First-principles data

gaseous Mo(MeCp)(CO) (name: carbonyl(methylcyclopentadienyl)molybdenum) was studied in ωB97M-V//ωB97X-D3(BJ) (remark: a ground state's spin is unsure), where its adiabatic electron affinity equals 0.65 eV.
A germanium substitutional on yttrium adjacent to a hydrogen interstitial in cubic Y2O3 (charge 0, on the Y site with 6 O at 2.28 Å, atom: Ge with 3 O at 1.89 to 2.00 Å, part of the defect) was studied in HSE06 ΔSCF on r2SCAN geometries (remark: such values missed their lab check), where its core-level Ge 2p binding-energy shift (relative to Ge on Y's site at charge +1) equals -1.45 eV.
The band of the antisymmetric C-H stretch of CH3 bonded to N (the lower in wavenumber of 2 such; 5 modes per cell) at the reacting site after the step Zr-O-H* + Hf(NMe2)4 → Zr-O-Hf(NMe2)3* + HNMe2 (earlier: ZrCl4 binds at O-H and loses Cl as HCl, then H2O replaces the grafted group's Cl with OH, releasing HCl (three times)) on α-cristobalite SiO2(101) with a single-silanol density of 4.9 nm⁻² (supercell cross-section 1.6 nm²) was studied in rev-vdW-DF2 (remark: such values missed their lab check in r2SCAN+rVV10; the product may have lower forms), where its harmonic wavenumber (intensity-weighted mean) equals 2894 cm-1.
An ordered monolayer of the carboxylic acid C8H8O2 (R-COOH → RCOO* + ½ H2, R = benzyl) on clean Cu(100) (molecular coverage 3.94 nm⁻², 2 per periodic cell) was studied in rev-vdW-DF2 (remark: this kind of calculation missed its lab check; such changes were mostly too negative), where its change in work function on coating equals -0.63 eV.
An aluminum substitutional on zirconium adjacent to a silicon substitutional on zirconium in baddeleyite (ZrO2) (charge -1, C1 symmetry, local vibrational mode: the 3rd highest of 3) was studied in RPBE at r2SCAN's lattice (remark: its lab check passed, but had no case like this; may lie within the host's longitudinal optical band), where its harmonic wavenumber (72-site cell, one k-point) equals 830 cm-1.
Within r2SCAN + T-matrix and Boltzmann transport, a lithium substitutional on indium in ZnInGaO4 (R3m) (ordered model, q = -2, n_def = 1×10²⁰ cm⁻³, without phonon-carrier scattering) (remark: this method missed its lab check on dopants that give free carriers; the defect's scattering is probably a little low; the real, disordered material conducts heat much less well; rough, as an atom is too loosely held to be harmonic) is found to have a lattice thermal conductivity at 300 K (along c) of 14.8 W/(m K).
One Kr atom in La2Si2O7 (amorphous) (most stable site in a single supercell, center 2.61 Å from the nearest unperturbed host atom, shortest guest–host distance d(Kr–O) = 2.85 Å, static) was studied in r2SCAN+rVV10 (remark: a learned potential made the glass), where its Bader charge of Kr equals 0.01 e, its largest displacement of an atom of the glass equals 0.28 Å and its strain energy of the glass equals 0.23 eV.
Within harmonic transition-state theory on optB88-vdW//rev-vdW-DF2, the reaction Ti(CH3)2* → Ti(CH3)* + CH3* on Si/Ti-terminated Ti5Si3(0001) (remark: the same calculation in rev-vdW-DF2 missed its lab check on barriers; the program warned about an electronic state) is found to have a log10 of the forward rate constant in s⁻¹ (200 °C) of 6.0, a log10 of the forward rate constant in s⁻¹ (300 °C) of 7.1, a log10 of the forward rate constant in s⁻¹ (400 °C) of 7.9 and a log10 of the backward rate constant in s⁻¹ (300 °C, per site at unit coverages) of 3.2.
Within HSE06, an In vacancy near the interface of Al2O3 on As-terminated In0.5Ga0.5As(001) (2.3 Å into the In0.5Ga0.5As from interface 2, the lower As-terminated (001) face of In0.5Ga0.5As against Al2O3, at a site bonded to 4 As) (remark: one site in one model; the defect moves or rebonds away from this site; this method missed its lab check) is found to have an isotropic Ga-69 hyperfine coupling of the atom with the most spin (charge state 0) of 2958.7 MHz.
Within r2SCAN+rVV10//rev-vdW-DF2, the reaction CH3C(O)CHC(CH2)O* + O* → CH2C(O)CHC(CH2)O* + OH* on Ir(100) (remark: the same calculation in rev-vdW-DF2 missed its lab check) is found to have an activation barrier from the separately adsorbed reactants of 0.98 eV.
Ga on As's site next to S on As's site in zinc-blende GaAs (F-43m) (charge 0, Cs symmetry, atom: the defect's S, with 4 Ga as neighbours) was studied in r2SCAN (remark: a nearby empty level may soften the modes too much), where its on-site force constant (stiffest axis, with all other atoms held) equals 7.58 eV/Å², its on-site force constant (middle axis, with all other atoms held) equals 6.63 eV/Å² and its on-site force constant (softest axis, with all other atoms held) equals 5.77 eV/Å².
A substrate-free layer, 1.04 nm thick, parallel to the (111) plane of AuAl2 (Fm-3m) (9 atomic layers, Al termination top and bottom, bulk-truncated d_12(Al–Au) = 0.87 Å) was studied in PBEsol on rescaled r2SCAN geometries (remark: not checked against measurements), where its excess energy over the bulk crystal (0 K) equals 0.267 eV/atom and its excess energy per nominal surface area (0 K) equals 1.23 J/m².
A cobalt substitutional on titanium in tetragonal SrTiO3 (I4/mcm) (charge -2, spin 3/2, about Ci symmetry, nucleus: Co with 6 O at 2.05 Å, part of the defect and with the most spin) was studied in DD-PBE0 on HSE06 geometries (remark: transition-metal guests' couplings missed their lab check; some of the distortion may be the host's own; the orbital term is left out, and may be large), where its isotropic ⁵⁹Co hyperfine coupling a equals -164 MHz and its axial ⁵⁹Co hyperfine coupling b (A∥ = a + 2b) equals 32.0 MHz.
A beryllium substitutional on gallium in monoclinic Ga2O3 (Ga site with O coordination number 4 and average bond distance 1.84 Å, supercell moment 2 μB for charge +1, 1 μB for charge 0) was studied in HSE06 (remark: the same atoms are lower as another defect; from an extrapolated curve; such barriers missed their lab check, and real ones can be far lower), where its classical capture barrier from the configuration-coordinate curves (electron capture at charge +1) equals 1.41 eV and its Marcus capture barrier (electron capture at charge +1) equals 1.27 eV.
An O atom (neighbours Zn at 1.94 Å (which has 4 O), Zn at 1.95 Å (4 O), Zn at 1.96 Å (4 O), Zn at 1.97 Å (4 O); 2.59 Å from the defect) at an O vacancy holding one H (charge +1; as H on metal; the missing O was bonded to 2 In and 2 Zn; nearest metals Zn at 2.2 Å, Zn at 2.3 Å, In at 2.3 Å, In at 2.6 Å and In at 3.0 Å) in non-crystalline In-Zn oxide of metal composition In:Zn = 2:1 was studied in r2SCAN (remark: not checked against measurements; a learned potential made the glass; without the cell's charged background, about 0.2 eV higher per unit of positive charge; with the core hole its sign may differ), where its initial-state O 1s binding-energy shift (relative to its element's mean in the defect-free film) equals 0.40 eV and its initial-state O 1s binding-energy shift (relative to the same atom without the defect) equals 0.45 eV.
Within r2SCAN ΔSCF on HSE06 geometries, an O atom (bonded to 1 H at 0.96 Å, 1 Zn at 2.07 Å and 2 Hf at 2.28 to 2.53 Å; bonded to the added H; 0.3 Å into the amorphous In3GaZn2O8 from the interface) at N on O's site with added H (charge +6; 1.2 Å into the amorphous In3GaZn2O8 from the interface) in a stack of bilayer of a-HfO2 on top of a-In3GaZn2O8 (remark: atoms' shifts narrowly missed their lab check; one small model of the interface; includes a wider rearrangement of the stack; atoms move off their sites) is found to have a core-level O 1s binding-energy shift (relative to the mean line inside the amorphous In3GaZn2O8 without the defect) of 2.42 eV.
Within ωB97X-D3(BJ), the vapor-phase conversion of Ta(CH3)3Cl2 and GeH3 into Ta(CH3)3Cl and GeH3Cl by an abstraction mechanism is found to have a reaction entropy at 298 K and 1 bar of 31.2 J/(mol K) and a zero-point contribution to the reaction enthalpy of 0.6 kJ/mol.
the gas-phase dissociation In(NH2)(NHtBu)2 → In(NHtBu)2 + NH2 was studied in ωB97M-V//ωB97X-D3(BJ) (remark: not checked against measurements), where its bond dissociation energy at 0 K equals 3.09 eV.
a 5-atom Sn cluster on Si(100)-(2×1), with one H on each dimer atom (lowest form found, unreacted with the surface) was studied in PBEsol (remark: the same calculation in r2SCAN+rVV10 missed its lab check; the intact adatom is only metastable; rests on an intact structure that is metastable against reacting with the surface), where its binding energy per atom against isolated adatoms (positive if bound) equals 1.17 eV and its energy to detach one atom as an isolated adatom equals 1.70 eV.
CH2CH2OH on Ru(0001) precovered with C7H11 (2,4-dimethylpentadienyl) at 1.3 per nm² (1.59 nm² cell, dmpd: 2,4-dimethylpentadienyl) was studied in optB88-vdW//rev-vdW-DF2 (remark: the same calculation in rev-vdW-DF2 missed its lab check on clean surfaces; the clean surface's cell may differ in width), where its change in adsorption energy from the clean surface (positive if weaker) equals 0.06 eV.
I loss from adsorbed AlI3 to give AlI2* and I* on the Al/Co termination of CoAl(110) after preadsorption of 6.6 CO/nm² (cell cross-section 0.91 nm^2) was studied in rev-vdW-DF2 (remark: this method missed its lab check on clean surfaces' barriers; the saddle has no imaginary mode on a rigid slab; the layer rearranges into a higher form than its reference, and a lower one may exist), where its activation barrier from the adsorbed reactant equals 0.51 eV and its energy of the transition state relative to the gas-phase reactant equals -0.92 eV.
The V_Rh–P complex in RhAl (Pm-3m) (P with 8 Al and 6 Rh neighbors, incl. vacancy formation, μ_P from PH3 with H2 released, μ_Rh from pure Rh) was studied in RPBE on rescaled r2SCAN geometries (remark: not checked against measurements), where its solution energy (without zero-point energy) equals 3.49 eV and its solution energy (with zero-point energy from r2SCAN) equals 3.30 eV.
An arsenic substitutional on oxygen in tetragonal PbTiO3 (substitutional site 1b, coordination number 1 with Ti ligands, mean bond length at the site 1.76 Å) was studied in HSE06, where its distance from the As atom to its nearest neighbour, O (charge +7) equals 1.78 Å and its displacement of the As atom from the lattice site (charge +7) equals 2.42 Å.
Within CCSD(T)//ωB97X-D3(BJ), the gas-phase oxidative addition CuCp + SiH2Cl2 → Cu(SiH2Cl)CpCl (remark: the same calculation in ωB97M-V missed its lab check on activation energies; its basis overbinds saddles with such heavy atoms, so the barrier is probably too low) is found to have an activation enthalpy at 298 K (from separated reactants, singlet path) of -58.5 kJ/mol.
Within DD-RSH-CAM, Ce on Li's site in ferroelectric LiTaO3 (R3c) (remark: not checked against measurements) is found to have an emission width at 300 K (hole capture at charge +2) of 0.72 eV.
Within r2SCAN+rVV10, Ca:Hf0.75Zr0.25O2 in the antipolar Pbca phase, 3.12 cation% Ca, with compensating V_O on 1.56% of O sites (fully relaxed, single Hf23Zr8CaO63 SQS) (remark: not checked against measurements) is found to have a shortest edge of the pseudocubic cell of 5.006 Å, a middle edge of the pseudocubic cell of 5.079 Å and a longest edge of the pseudocubic cell of 5.236 Å.
Within r2SCAN, an O atom (bonded to 1 Ga and 2 Zn; to 2 Ga and 1 Zn without the defect; 3.76 Å from the defect) at interstitial H (charge -1; as a hydroxyl; nearest metals Ga at 2.4 Å, Ga at 2.6 Å, Zn at 2.7 Å, Ga at 2.8 Å and Ga at 2.8 Å) in non-crystalline Ga-Zn oxide of metal composition Ga:Zn = 1:1 (remark: such values missed their lab check; a learned potential made the glass; metals trap two of the electrons) is found to have a quadrupole coupling C_Q of ¹⁷O of 4.83 MHz and a field-gradient asymmetry η of 0.43.
Silicon on the hafnium site adjacent to an yttrium substitutional on hafnium in hafnon (HfSiO4) (charge state -2, C1 symmetry) was studied in RPBE at r2SCAN's lattice, where its mean distance from Si to 3 O neighbours (for the defect's Si) equals 1.769 Å.
Within r2SCAN with HSE06 band edges, a silicon substitutional on sulfur in ordered ZnSe0.25S0.75 (P-43m) (chemically ordered alloy) (remark: an unsure finite-size correction; the host's gap may be too narrow) is found to have a transition level above valence band (+4/+2) of 0.52 eV and a transition level below conduction band (+4/+2) of 2.51 eV.
cubic SrTiO3 (Pm-3m) containing 1.0×10²¹ cm⁻³ substitutional W on Ti sites (6.25% site fraction) (neutral dopants on a regular lattice, r2SCAN cell of the dopant-free crystal, SOC off) was studied in TASK on r2SCAN geometries (remark: not checked against measurements), where its shift on doping of the lowest level into which the conduction band edge splits equals -0.038 eV, its spectral weight of the lowest level into which the conduction band edge splits equals 79 %, its shift on doping of the second-lowest level into which the conduction band edge splits equals 0.190 eV and its spectral weight of the second-lowest level into which the conduction band edge splits equals 18 %.
A titanium substitutional on hafnium adjacent to a lithium interstitial in m-HfO2 (charge 0, spin 1/2, about C1 symmetry, nucleus: Li with 5 O at 1.86 to 2.10 Å, 1 Ti at 2.31 Å and 1 Hf at 2.66 Å, part of the defect, 2.31 Å from the atom with the most spin) was studied in HSE06, where its principal ⁷Li hyperfine value (smallest in size) equals 8.48 MHz, its principal ⁷Li hyperfine value (middle in size) equals 8.55 MHz and its principal ⁷Li hyperfine value (largest in size) equals 19.1 MHz.
a polar Pca2_1 Hf0.5Zr0.5O2(001) slab between the Ti faces of two TiN(111) electrodes shorted together (8 cation planes thick, ordered alloy, rock-salt TiN strained to fit the film, abrupt single-domain model, polarization counted from cubic fluorite, with La in place of all the outermost cations and 1/2 O removed for each outermost cation at its top interface) was studied in PBEsol on r2SCAN+rVV10 geometries (remark: not checked against measurements; sensitive to spin; such voltages were far off in lab checks, mostly with the wrong sign), where its built-in voltage (top electron barrier minus bottom, at zero displacement field) equals 0.84 V.